Calculated properties

Calculations on the band of the bend of GeH bonded to Ge and two Si (2 modes per cell) at the reacting site after the step GeH4(g) → GeH3* + H* (at the two atoms of one dimer (bare Ge and bare Ge)) on Si(001)-2×1 with adsorbed H on all spectator sites (cell area 2.4 nm²) with r2SCAN+rVV10 (remark: not checked against measurements; the product may have lower forms) yield an IR intensity per cell with the field normal to the surface of 0.5 km/mol. With TASK, we obtain for an O vacancy near the interface of amorphous Al2O3 on monolayer WSe2 (4.9 Å into the amorphous Al2O3 from interface 2, at a site bonded to 3 Al) (remark: one site in one model; one charge is only metastable; not converged with the cell's size; a lower structure may be missing; the same calculation in HSE06 missed its lab check) a trap energy above the valence band of 1L WSe2, +2/+1 transition of 1.60 eV. Calculations on the pre-reaction complex of the gas-phase ligand exchange YCl3 + SiH3N(CH3)2 → Y(N(CH3)2)Cl2 + SiH3Cl (in the singlet electronic state) with ωB97X-D3(BJ) yield an interatomic distance R(Y-Cl) for the bond cleaved during the reaction of 2.47 Å, an Y-Cl MBO (bond broken on reaction) of 0.94, an interatomic distance R(Si-N) for the bond cleaved during the reaction of 1.79 Å, a Si-N MBO (bond broken on reaction) of 0.85, an yttrium–nitrogen distance for the bond that the reaction forms of 2.38 Å and a Mayer bond order (MBO) of the Y–N bond created during the reaction of 0.38. With harmonic transition-state theory on r2SCAN+rVV10//rev-vdW-DF2, we obtain for the reaction HF* → F* + H* on Al-terminated Ni2Al3(10-11) (remark: the same calculation in rev-vdW-DF2 missed its lab check on barriers) a log₁₀ of the forward rate constant kf (s⁻¹) at 200 °C of 12.5, a log₁₀ of the forward rate constant kf (s⁻¹) at 300 °C of 12.4, a log₁₀ of the forward rate constant kf (s⁻¹) at 400 °C of 12.4, a lg(k_rev/s⁻¹) at 300 °C, site-normalised, unit coverages of -7.1 and a log10 γ at 300 °C, γ = reaction probability per gas-surface collision of 0.0. With G0W0@ωB97X-D3(BJ)//ωB97X-D3(BJ), we obtain for gaseous GeMe3(NHMe) (name: trimethyl(methylamino)germane) a binding energy of the occupied level numbered 1 from the HOMO, degenerate sets counted once of 8.6 eV, a binding energy of the occupied level numbered 2 from the HOMO, degenerate sets counted once of 10.7 eV, a binding energy of the occupied level numbered 3 from the HOMO, degenerate sets counted once of 11.6 eV, a binding energy of the occupied level numbered 4 from the HOMO, degenerate sets counted once of 13.7 eV, a binding energy of the occupied level numbered 5 from the HOMO, degenerate sets counted once of 13.9 eV and a binding energy of the occupied level numbered 6 from the HOMO, degenerate sets counted once of 14.3 eV. With r²SCAN, we obtain for an O atom (bonded to 3 Ga; 3.12 Å from the defect) at an O vacancy with one H 3.9 Å away (charge +1; as H on metal; the missing O was bonded to 3 Ga; the metals nearest to the vacant site are Ga at 1.8 Å, Ga at 2.1 Å, Ga at 2.4 Å, Ga at 2.9 Å and Ga at 3.2 Å) in amorphous Ga-Zn oxide (Ga:Zn = 5:1) (remark: not checked against measurements; a learned potential made the glass; without the cell's charged background, about 0.2 eV higher per unit of positive charge; with the core hole its sign may differ) an O 1s XPS binding energy shift (initial-state approximation) referenced to the mean of all O sites in the defect-free film of 0.32 eV and an initial-state O 1s core-level binding energy shift relative to the same atom in the defect-free structure of 0.25 eV. With HISS, we obtain for a regular Si-Si bond near the SiO2/Si(001) interface with an N atom added (0.2 Å into the a-SiO2 from interface 2) (remark: one site in one model; its rebonding leaves an atom further out short of a bond; not checked against measurements) a N detachment energy to a free atom (electron chemical potential at the Si conduction band bottom, positive if bound) of 4.94 eV. With optB88-vdW//rev-vdW-DF2, we obtain for an adlayer of dmap on Al-terminated NiAl(100) (1.0 nm² cell, dmap: 1-dimethylamino-2-propoxide) (remark: not checked against measurements; a forced packing, past saturation) an adlayer formation energy per adsorbate at 5.0 nm⁻², from CH4(g), H2O(g), NH3(g) and H2(g) of 2.88 eV and an adlayer formation energy per adsorbate at 6.0 nm⁻², from CH4(g), H2O(g), NH3(g) and H2(g) of 3.71 eV.